Calculations on ZnSe (F-43m) with 6.25% of the Se atoms replaced by Br (1.4×10²¹ cm⁻³) (periodic charge-neutral doping, pristine r2SCAN lattice constants, SOC not included) with r2SCAN meta-GGA (remark: not checked against measurements) yield an ε_F − ε_c for rigid undoped-host bands at matched electron concentration of 1.350 eV and a DOS(E_F) of the pristine host under equivalent rigid-band electron doping of 6e+21 per eV per cm³.

Calculations on a surface Zr atom (bonded to 6 O, and to O of the adsorbate; 1.1 Å below the adsorbate-free surface's top heavy atom; one of 3 alike) beside reacted Ti(OiPr)4 (split into C9H21O3Ti (on O and Zr) and C3H7O (on Zr)) on bare monoclinic ZrO2(-111) (coverage 0.56 per nm²) with r2SCAN ΔSCF on r2SCAN+rVV10 geometries (remark: its lab check passed, but had no case like this; other products may be lower; less sure for a transition metal in a compound) yield a Zr 3d5/2 chemical shift referenced to the substrate's own Zr 3d5/2 line of -0.04 eV, a Zr 3d5/2 core-level shift excluding final-state screening, relative to the same line of the substrate of -0.07 eV and a final-state term of ΔE_B(Zr 3d5/2) relative to the substrate peak of 0.03 eV.

With r2SCAN meta-GGA, we obtain for sodium diffusion by exchange with a vacancy in cubic AuAl2 (space group No. 225) (replacing aluminum, with an aluminum-site vacancy as its partner) a Bader charge of Na in the lowest-energy configuration of 0.78 e, a μ(Na) in the lowest-energy state of 0 μB, a relaxation volume Ω_rel of the lowest-energy state of 6.9 Å3, a closest Na-Au contact in the lowest-energy structure of 2.68 angstrom and a closest Na-Al contact in the lowest-energy structure of 3.09 angstrom.

Calculations on the SiO2 model cluster Si(OSiH3)(OH)2-OSiH3 at the second intermediate of its silicon–oxygen bond cleavage by H3PO4 in aqueous medium (1 further explicit water, etchant at 1 mol/L, associative path; at this point: adduct) with ωB97M-V/SMD//B3LYP-D4 yield a Wiberg bond index of the Si–O bond to the leaving group of 0.38, a central Si atomic charge (IAO) of 1.88 e and an IAO atomic charge on the departing O atom of -0.84 e.

Calculations on an ordered monolayer of the carboxylic acid C13H26O2 (R-COOH → RCOO* + ½ H2, R = dodecyl) on clean Ni(111) (1-molecule cell, 3.85 molecules/nm²) with r2SCAN+rVV10 on rev-vdW-DF2 geometries (remark: not checked against measurements; uncertain by about 0.2 μB) yield a spin moment of the ferromagnetic slab after coating minus that before of 0.2 μB per molecule.

Calculations on polar orthorhombic (Pca21) ZrO2 with S on 1.56% of the anion sites (stress-free, Zr32O63S cell, uniform polarization reversal through the tetragonal structure) with DFT (PBEsol) (remark: not checked against measurements; probably an upper bound) yield an energy barrier for polarization reversal of 49.3 meV per formula unit.

With harmonic transition-state theory on RPBE//rev-vdW-DF2, we obtain for H loss from adsorbed AlH(CH3)2 to give Al(CH3)2* and H* on the Al/Sc termination of Al3Sc(111) after preadsorption of 4.3 N(CH3)2/nm² (slab cell with a surface area of 1.16 nm²) (remark: any barrier to entering the layer is left out) a log10 of the reactive sticking probability at 300 °C, assuming no blocking by the layer of -6.6.

With r2SCAN with half a core hole, we obtain for an O atom (neighbours Ga at 1.81 Å (which has 4 O), In at 2.07 Å (4 O), In at 2.42 Å (6 O); 2.03 Å from the defect) at an O vacancy (charge +2; the missing O was bonded to 1 In and 2 Ga; nearest metals Ga at 2.0 Å, In at 2.4 Å, Ga at 3.0 Å, Ga at 3.1 Å and Ga at 3.2 Å) in amorphous In-Ga-Zn oxide (In:Ga:Zn = 1:2:1) (remark: such values missed their lab check; a learned potential made the glass) a ΔE_onset (O K-edge XAS, relative to the same atom without the defect) of -0.06 eV and a shift in the center of gravity of the O K-edge absorption relative to the same atom without the defect of -0.12 eV.

With ωB97M-V/C-PCM//B3LYP-D4, we obtain for the aqueous etch step in which H2O cleaves the Ge-Ge bond of Ge(OH)3-GeH3 (cluster model of Ge) with assistance from H3PO4 (explicit solvation by 3 further H2O, 1 mol dm⁻³ etchant, by an associative mechanism) (remark: this method missed its lab check; in ωB97M-V/SMD it lies below a neighboring minimum, so is no barrier from that side) a G_rel of the Ge–O bond-forming, H-transfer transition state TS1 (25 °C, zero at separated reactants) of 39.2 kJ/mol, a Gibbs energy of the fourth transition state relative to the separated reactants (Ge-Ge breaks and H transfer, 25 °C) of 162.2 kJ/mol and a relative Gibbs free energy of TS5 (2 H transfers, 25 °C, separated reactants = 0) of 163.9 kJ/mol.

With HSE06 on r2SCAN geometries, we obtain for an extra Sr atom in amorphous sp²-bonded BN (charge 0, mean over cells' lowest sites) (remark: not checked against measurements; the glass is a bond-switching model; the glass settled further in some cells) a formation energy with μ_Sr set to the energy of an isolated Sr atom of -3.57 eV.

With DD-r2SCAN, we obtain for the N_O–Ta_Hf center in orthorhombic HfO2 (space group No. 29) (most stable configuration of each charge state) (remark: the supercell may bias an open shell's anisotropy; not checked against measurements) a lowest eigenvalue of the elastic dipole tensor in charge state -1, with the Fermi level at the VBM (positive for lattice expansion) of -1.3 eV, a P_2 (principal elastic dipole components ordered P_1 ≤ P_2 ≤ P_3, positive = expansive), q = -1, E_F = E_VBM of 4.2 eV and an elastic dipole tensor, max. principal value (q = -1, E_F at VBM, > 0 for expansion) of 5.8 eV.

With HSE06 hybrid DFT, we obtain for the B_Al–C_N center in w-AlN (charge +2, spin 1/2, about Cs symmetry, nucleus: N with 4 Al at 1.86 to 1.93 Å, 3.32 Å from the atom with the most spin, mean of 2 alike) (remark: the sign means little, as η is near 1) a ¹⁴N quadrupole coupling constant e²qQ/h of 0.47 MHz and a quadrupole asymmetry parameter of 0.95.

Calculations on an ordered monolayer of the phosphonic acid C12H27O3P (R-PO(OH)2 → RPO3H* + ½ H2, R = dodecyl) on bare tetragonal W2N(001), of the β-Mo2N type (2-molecule cell, 3.64 molecules/nm²) with rev-vdW-DF2 (remark: not checked against measurements) yield a substrate workfunction (WF) before SAM deposition of 4.23 eV.

With r2SCAN meta-GGA, we obtain for Cd migration by the vacancy mechanism in Ag (space group Fm-3m) (on Ag's site, paired with a vacancy of Ag) a Bader charge of Cd in the lowest-energy configuration of 0.33 e, a μ(Cd) in the lowest-energy state of 0 μB, a relaxation volume Ω_rel of the lowest-energy state of -3.1 Å3 and a closest Cd-Ag contact in the lowest-energy structure of 2.87 angstrom.

With r2SCAN on HSE06 geometries, we obtain for F on O's site next to F on O's site in θ-Al2O3 (space group C2/m) (charge +1, spin 1/2, on the O site with 3 Al at a mean 1.83 Å and the O site with 3 Al at a mean 1.79 Å, about C1 symmetry, nucleus: Al with 2 O at 1.76 to 1.77 Å and 2 F at 1.85 to 1.90 Å, with the most spin) (remark: this charge is never the stable one; the isotropic part lacks core polarization) an isotropic ²⁷Al HFCC of 748 MHz and a ²⁷Al anisotropic hyperfine constant b (A∥ = a + 2b) of 30.0 MHz.

With optB88-vdW//rev-vdW-DF2, we obtain for the reaction SiH2I2* → SiH2I* + I* on Si-terminated Mo3Si(110) precovered with 5.9 I per nm² (slab cell with a surface area of 1.35 nm²) (remark: the same calculation in rev-vdW-DF2 missed its lab check on clean surfaces' barriers; any barrier to entering the layer is left out; only an estimate, as no saddle converged) an E_TS relative to the gas-phase reactant of 1.26 eV.

Calculations on adsorbed CH2CCH on Al-terminated Ni2Al3(10-11) with optB88-vdW//rev-vdW-DF2 (remark: the same calculation in rev-vdW-DF2 missed its lab check) yield a formation energy relative to CH4(g) and H2(g) of 2.41 eV.

Calculations on the gas-phase reaction Hf(CH3)2Cp2 + Si(NH2)4 → Hf(CH3)2(NH2)Cp + Si(NH2)3(cyclo[CHCHCHCHCH]) (second reactant: a molecular model of an amino group; surface modeled: silicon nitride) with PW6B95-D3(BJ)//ωB97X-D3(BJ) (remark: not checked against measurements; the saddle lies below the separated products; another of the model's groups binds in the highest saddle, which may lie too low; a lower saddle may exist) yield a ΔH‡(298 K) relative to separated reactants on the singlet surface of 130.6 kJ/mol.

With harmonic transition-state theory on rev-vdW-DF2, we obtain for the reaction Ti(C6H6)2* → Ti(cyclo[CCHCHCHCHCH])(C6H6)* + H* on Si-terminated TiSi(210) (axes b < c < a) (remark: this method missed its lab check on barriers; an adsorbate's ring lies on the surface, and has nearly left its metal) a log10(k_rev/s⁻¹) at 300 °C, per site at unit coverages of 5.4.

Calculations on a CuInP2S6-type monolayer of CuBiP2Se6 (in a form with the mobile ion in the middle plane, moved towards the phosphorus, on the polar form's lattice) with DFT (PBEsol) (remark: not checked against measurements) yield a total energy minus that of the polar form of 52.78 meV per 10-atom cell.

Calculations on interstitial O in the subsurface of Al/Ru-terminated RuAl(110) (least strongly bound atom of the O adlayer (5.3 nm⁻², 4 per cell), lowest-energy site at a depth of 2.15 to 4.3 Å, other adatoms remaining on the surface) with rev-vdW-DF2 yield a z(O) − z(top atoms of clean surface) of -3.62 angstrom, a shortest d(O–Al) of 1.83 angstrom, a shortest d(O–Ru) of 2.04 angstrom, a distance between O and its nearest O neighbour in the adsorbed layer of 5.86 angstrom and a Bader charge on O of -1.39 e.

Calculations on an O vacancy holding one H (charge 0; as H on metal; the missing O was bonded to 2 Ga and 2 Zn; nearest metals Ga at 1.7 Å, Ga at 1.9 Å, Zn at 2.2 Å, Zn at 2.4 Å and Zn at 3.5 Å) in gallium zinc oxide (amorphous, 1 Ga per 1 Zn) with LAK on r2SCAN geometries (remark: not checked against measurements; a learned potential made the glass; this form is never the stable one in HSE06) yield a standard deviation of the full EPR spectrum due to In, Ga and H hyperfine splittings of 88.7 mT, an rms width of the whole ESR spectrum from In, Ga and H hyperfine coupling with the dominant nucleus omitted of 11.8 mT and a spin-density participation ratio normalised to a cell of about 160 atoms of 0.043.

Calculations on an ordered monolayer of the thiol C7H8S (R-SH → RS* + H*, R = benzyl, H* on a surface anion) on pristine anatase TiO2(101) (2-molecule cell, 3.45 molecules/nm²) with optB88-vdW on rev-vdW-DF2 geometries (remark: this kind of calculation missed its lab check; such changes were mostly too negative; protons moved, so the layer isn't quite the equation's product) yield a ΔWF upon coating (vacuum-level offset, band bending not included) of -1.50 eV.

With HSE06 hybrid DFT, we obtain for the Ti_Y defect in C-type Y2O3 (charge +2, spin 1/2, on the Y site with 6 O at a mean 2.28 Å, about C1 symmetry, nucleus: Y with 6 O at 2.21 to 2.39 Å, 2.32 Å from the atom with the most spin) (remark: the isotropic part lacks core polarization) a ⁸⁹Y isotropic hyperfine coupling constant of 6.13 MHz and a ⁸⁹Y uniaxial hyperfine constant (A∥ − a_iso)/2 of -0.14 MHz.

With r2SCAN meta-GGA, we obtain for an O atom (bonded to 1 In and 3 Zn; 3.99 Å from the defect) at an O vacancy holding one H (charge -1; as H on metal; the missing O was bonded to 2 In and 2 Zn; nearest metals In at 1.7 Å, Zn at 1.9 Å, In at 2.1 Å, Zn at 2.4 Å and Ga at 3.4 Å) in a-InGaZnO4 obtained at a quenching rate of 3 K ps⁻¹ (remark: such values missed their lab check; a learned potential made the glass; it may ionize in a larger cell; metals trap two of the electrons, and in HSE06 such forms are almost never as stable as charge +1) a ¹⁷O quadrupolar coupling constant C_Q of -2.49 MHz and a η (EFG) of 0.81.

With r2SCAN+rVV10//rev-vdW-DF2, we obtain for the reaction cyclo[C(CH)CCHCHCH]* → cyclo[CCCHCHCH]* + CH* on Si-terminated ZrSi2(021) (axes c < a < b) (remark: the same calculation in rev-vdW-DF2 missed its lab check; a much lower path may exist) a transition-state energy relative to the adsorbed reactant of 2.10 eV.

Calculations on an N atom (in C9H17N2Zr; bonded to 2 C and Zr; accepting an H bond from O; one of 2 alike) of the adsorbed product of the step O-H* + ZrCp(NMe2)3 → O-Zr(C5H5)(NMe2)2* + HNMe2 on Ge(100)-2×1 surface saturated with H–Ge–Ge–OH dimers, all oriented the same way within a row (adsorbed at an areal density of 0.78/nm²) with r2SCAN+rVV10 (remark: the product may have lower forms) yield a N-C bond distance of 1.45 angstrom, a N-Zr bond distance of 2.11 angstrom, a H···acceptor distance of the hydrogen bond accepted from O of 1.81 angstrom and a vertical distance above the highest heavy atom of the adsorbate-free surface of 1.7 angstrom.

With LAK with a full core hole on r2SCAN geometries, we obtain for an O atom (neighbours Ga at 1.84 Å (which has 5 O), In at 2.16 Å (6 O), In at 2.30 Å (6 O)) in amorphous In-Ga oxide (In:Ga = 1:2) (defect-free, quenched sample 4, 1 eV broadening, energy scale calibrated to ZnO's measured peak) (remark: such values missed their lab check; a learned potential made the glass) an O K-edge XANES onset energy at σ = 0.25 Mb of 531.71 eV, an O K-edge XAS centroid (528–548 eV) of 538.16 eV, a X-ray absorption peak energy E_p (O K edge, 1st of 2 peaks) of 533.4 eV and an O K-edge XAS peak position (peak 2 of 2) of 536.8 eV.

With r2SCAN meta-GGA, we obtain for C on Si's site next to N on O's site in α-quartz SiO2 (space group P3221) (in its lowest form at each charge) (remark: not checked against measurements) an E(0/−) - E_VBM of 3.06 eV, a pressure coefficient of the (0/-1) transition level relative to the valence band maximum of 18 meV/GPa and a pressure coefficient of the (0/-1) transition level relative to the conduction band, as depth below the CBM of 75 meV/GPa.

Calculations on Ge on Si's site next to Ge on Si's site in β-Si3N4 (space group P63/m) (net spin 0 μB at charge 0 and 1 μB at charge -1) with HSE06 hybrid DFT (remark: one charge is never the lowest (negative U); the pair isn't bound at some charges; such energies were too low in their lab check) yield a vertical defect-to-conduction-band transition energy, initial charge -1 of 1.93 eV and a classical (Franck-Condon) emission energy for radiative hole capture at charge -1 of 3.83 eV.

Calculations on a shorted FeCAP made of (001)-oriented Pca21 Hf0.5Zr0.5O2 and Mo(110) electrodes (8-cation-layer monodomain film, cation-ordered, biaxially strained by -1%, sharp interfaces, bcc Mo electrodes strained to the film lattice, P referenced to cubic fluorite) with TASK on r2SCAN+rVV10 geometries (remark: the same calculation in r2SCAN+rVV10 missed its lab check; includes any change in the interface's bonding) yield a Φ_n(P away from electrode) − Φ_n(P toward electrode) of -0.17 eV.

Calculations on the elementary step Si3H8* → SiH3SiH2SiH2* + H* on RuSi(110) (CsCl structure, Ru/Si termination) precovered with 12.3 F nm⁻² (slab cell with a surface area of 0.97 nm²) with optB88-vdW//rev-vdW-DF2 (remark: the same calculation in rev-vdW-DF2 missed its lab check on clean surfaces' barriers; the layer has a lower arrangement that the search missed; the surface itself rearranges; counts from the reactant's rearranged layer; may include a further rebuilding of the surface) yield an E_TS relative to the gas-phase reactant of -0.87 eV.